DFT results

At the r2SCAN+rVV10 level, a surface Ru atom (bonded to 9 Ru, and to C of the adsorbate; 0.1 Å above the adsorbate-free surface's top heavy atom; one of 2 alike) beside intact adsorbed RuCpEt(CO)2 on clean Ru(0001) (surface coverage 0.99 nm⁻²) (remark: at best metastable, as a reacted form is lower) shows a smallest bonded Ru–Ru distance of 2.62 Å, a maximum bond distance r_max(Ru–Ru) of 2.78 Å and a ruthenium–carbon bond distance to the adsorbate of 2.13 Å.